Simulation summary

transition-state theory on r2SCAN+rVV10 gives (ethylcyclopentadienyl)(pyrrolyl)ruthenium adsorbed on a full inhibitor layer of aniline (bound by aniline → C6H6N* + ½ H2; 4.5 per nm²) on bare TiN(100) (1.78 nm² cell, gas at 10 Pa) (remark: not checked against measurements; its electronic state is in doubt; with estimated vibrations) a log10 of the equilibrium fractional coverage by the intact molecule at 250 °C, ignoring reactions of -8.9.
transition-state theory on rev-vdW-DF2//r2SCAN+rVV10 gives the reaction O-H* + Ru(tmm)(CO)3 → O-Ru(CO)3(tmm·H)* (Ru(tmm)(CO)3 = tricarbonyl(trimethylenemethane)ruthenium) at a full inhibitor layer of butylphosphonic acid (bound by BuPO3H2 → PC4H10O3* + H*; 2.8 per nm²), less one molecule per cell, on native oxide of Co metal (wurtzite CoO(0001) model, 5.7 bridging OH groups per nm²) (surface cell area 1.40 nm², p = 10 Pa) (remark: not checked against measurements; the product can fall back, so it assumes a further step that takes 1 s; the reference layer relaxed to a lower form; this method nearly closes the oxide's gap; with estimated vibrations) a log10 of the net rate per site in s⁻¹ at 150 °C, ignoring competing reactions of -10.2, a log10 of the net rate per site in s⁻¹ at 250 °C, ignoring competing reactions of -10.8 and a log10 of the net rate per site in s⁻¹ at 350 °C, ignoring competing reactions of -11.3.
rev-vdW-DF2//r2SCAN+rVV10 predicts that the reaction WOCl4 → WOCl3* + Cl* at a full inhibitor layer of butanethiol (bound by BuSH → C4H9S* + ½ H2; 6.1 per nm²) on clean W(110) surface (simulation cell cross-section 1.48 nm²) (remark: not checked against measurements; the inhibitors move aside, over an unknown barrier) has an E(adsorbed products) − E(separated reactants) of 0.04 eV.
transition-state theory on optB88-vdW//r2SCAN+rVV10 predicts that the reaction CCTBA → C12H9Co2O6* + H* (by C-H scission; CCTBA = dicobalt hexacarbonyl tert-butylacetylene) on clean Co(0001) surface (surface cell area 1.47 nm², p = 10 Pa) (remark: r2SCAN+rVV10 missed its lab check on sticking probabilities; with estimated vibrations) has an activation energy for reaction out of the adsorbed state from the Arrhenius equation at 250 °C of 0.17 eV, a log10(k/s⁻¹) from the adsorbed state at 250 °C of 11.3, a common logarithm of the rate coefficient for the reverse process (per second) at 250 °C of 5.5 and a base-10 logarithm of the reactive sticking coefficient, 250 °C of 0.0.
transition-state theory on optB88-vdW//r2SCAN+rVV10 predicts that tetrakis(dimethylamido)hafnium adsorbed on a full inhibitor layer of octylphosphonic acid (bound by OctPO3H2 + OH* → PC8H18O3* + H2O; 4.1 per nm²) on amorphous SiO2 with 4.1 OH per nm² (1.45 nm² cell) (remark: not checked against measurements; one patch of a glass that a learned potential made; the slab has a lower form; with estimated vibrations) has an Arrhenius desorption activation energy of the intact molecule at 250 °C of 0.98 eV, a log10 of the rate constant for non-dissociative desorption in s⁻¹ at 150 °C of 7.4, a log10 of the rate constant for non-dissociative desorption in s⁻¹ at 250 °C of 9.6 and a log10 of the rate constant for non-dissociative desorption in s⁻¹ at 350 °C of 11.1.
transition-state theory on HSE06-D3(BJ)//r2SCAN+rVV10 gives the reaction Mo(PhEt)(PhEt·H)* + H2 → MoH(PhEt)(PhEt·H)* + H* (with that H on an atom that held the fragment) on β-Si3N4(0001) with 6.0 OH and 6.0 NH per nm², carrying the product of O-H* + Mo(PhEt)2 → O-Mo(PhEt)(PhEt·H)* (surface cell area 1.50 nm², p = 10 Pa) (remark: not checked against measurements; a lower path may exist; the reference surface relaxed to a lower form; the slab has a lower form; the surface rearranged as it relaxed) an activation energy for reaction out of the adsorbed state from the Arrhenius equation at 250 °C of 0.97 eV, a log10(k/s⁻¹) from the adsorbed state at 250 °C of 1.5 and a log10(r_fwd / s⁻¹) per site at 250 °C, reverse reaction neglected of -6.1.
rev-vdW-DF2//r2SCAN+rVV10 predicts that the reaction C4H11O3Si* + H2O → Si(nBu)(OH)3 + OH* at a full inhibitor layer of butyltrihydroxysilane (bound by Si(nBu)(OH)3 → SiC4H11O3* + ½ H2; 5.4 per nm²) on clean Cu(111) surface (simulation cell cross-section 1.48 nm²) (remark: r2SCAN+rVV10 missed its lab check on layers' densities and losses; a higher saddle may lie on the way; a lower path may exist) has a ΔE‡ relative to the separated reactants of 0.43 eV and a largest barrier from any local minimum along the path of 0.21 eV.
transition-state theory on HSE06-D3(BJ)//r2SCAN+rVV10 predicts that (cyclopentadienyl)tris(dimethylamido)hafnium adsorbed on a full inhibitor layer of 1-octanethiol (bound by OctSH + OH* → C8H17S* + H2O; 4.2 per nm²) on amorphous HfO2 surface with an OH density of 6.7 nm⁻² (surface cell area 1.19 nm², p = 10 Pa) (remark: not checked against measurements; one patch of a glass that a learned potential made; with estimated vibrations) has a log10 of the equilibrium fractional coverage by the intact molecule at 250 °C, ignoring reactions of -9.7.
HSE06-D3(BJ)//r2SCAN+rVV10 gives bis(ethylcyclopentadienyl)ruthenium adsorbed on Ge(100)-(2×1) with H-Ge-Ge-H surface dimers (one H per dimer atom) (simulation cell cross-section 1.28 nm²) (remark: not checked against measurements) an energy of molecular adsorption, with negative values meaning bound of -0.85 eV.
r2SCAN+rVV10 gives HfCl4 adsorbed on a full inhibitor layer of acetone (bound by acetone → C3H5O* + ½ H2; 4.4 per nm²) on bare Ru(0001) (1.57 nm² cell) (remark: it binds more strongly between the inhibitors; the inhibitors move aside, over an unknown barrier) a closest Hf···C contact, Hf of the molecule to C of an inhibitor of 2.74 Å, a Hf height of the precursor above the pristine layer's top heavy atom of 0.8 Å and a Bader charge of the adsorbate of -0.09 e.
transition-state theory on optB88-vdW//r2SCAN+rVV10 gives tricarbonyl(2,3-dimethylbutadiene)ruthenium adsorbed on a-Al2O3 with 7.2 F/nm² (surface cell area 1.11 nm², p = 10 Pa) (remark: not checked against measurements; one patch of a glass that a learned potential made; the slab has a lower form) a log10 of the equilibrium fractional coverage by the intact molecule at 250 °C, ignoring reactions of -2.6.
HSE06-D3(BJ)//r2SCAN+rVV10 predicts that the reaction [C2H3O2]* + MoO2Cl2 → Cl* + [C2H3O2]MoO2Cl* at a full inhibitor layer of acetic acid (bound by AcOH + OH* → C2H3O2* + H2O; 4.1 per nm²) on amorphous MoO3 slab with a surface OH density of 4.1 per nm², modeling the native oxide on molybdenum (simulation cell cross-section 1.46 nm²) (remark: not checked against measurements; a structure isn't fully relaxed; from a constrained structure, not a true saddle; one patch of a glass that a learned potential made; the reference layer relaxed to a lower form) has a ΔE‡ relative to the separated reactants of 0.24 eV and a surface reaction barrier starting from the adsorbed state of 1.00 eV.
transition-state theory on optB88-vdW//r2SCAN+rVV10 predicts that TiCl4 adsorbed on a full inhibitor layer of (dimethylamino)trimethylsilane (bound by SiMe3(NMe2) + H* → SiC3H9* + C2H7N; 3.4 per nm²), less one molecule per cell, on amorphous TiO2 surface with an OH density of 4.1 nm⁻² (surface cell area 1.46 nm², p = 10 Pa) (remark: not checked against measurements; it binds more strongly between the inhibitors; one patch of a glass that a learned potential made; rates may be too high at low temperature; with estimated vibrations) has a log10 of the equilibrium fractional coverage by the intact molecule at 250 °C, ignoring reactions of -4.7.
transition-state theory on rev-vdW-DF2//r2SCAN+rVV10 predicts that the reaction MoCl5 → MoCl4(Cl)* + Cl* (in which the surface's Si-Cl bond parts, with what it took from the surface in brackets) on Si(100)-(2×1) with Cl-Si-Si-Cl surface dimers (one Cl per dimer atom) (surface cell area 1.18 nm², p = 10 Pa) (remark: this method missed its lab check on sticking probabilities; the product can fall back, so it assumes a further step that takes 1 s) has a log10 of the net rate per site in s⁻¹ at 150 °C, ignoring competing reactions of -10.1, a log10 of the net rate per site in s⁻¹ at 250 °C, ignoring competing reactions of -10.6, a log10 of the net rate per site in s⁻¹ at 350 °C, ignoring competing reactions of -10.9 and a log10 of the net rate per site in s⁻¹ at 450 °C, ignoring competing reactions of -11.2.
transition-state theory on optB88-vdW//r2SCAN+rVV10 gives the reaction MoO2Br2 → MoOBr2* + O* at a full inhibitor layer of butanethiol (bound by BuSH → C4H9S* + ½ H2; 5.9 per nm²) on clean Mo(110) surface (surface cell area 1.54 nm², p = 10 Pa) (remark: not checked against measurements; from a constrained structure, not a true saddle; the adsorbed precursor is ionized, so this holds only at about one per cell; the inhibitors move aside, over an unknown barrier; the top may be a constrained point on the way into the layer; with estimated vibrations) a log10 of the net rate per site in s⁻¹ at 250 °C, ignoring competing reactions of -18.2, a log10 of the net rate per site in s⁻¹ at 400 °C, ignoring competing reactions of -14.3 and a log10 of the net rate per site in s⁻¹ at 550 °C, ignoring competing reactions of -11.8.
r2SCAN+rVV10 predicts that the reaction MoOCl4 → MoOCl3* + Cl* on bare (100) face of TiC (simulation cell cross-section 1.21 nm²) has a d_TS(Mo–Cl) of the bond cleaved in the reaction of 3.62 Å, a lower bound on the imaginary frequency of the transition state of 55 1/cm and a ZPE correction to the transition-state energy, relative to the separated reactants of 0.02 eV.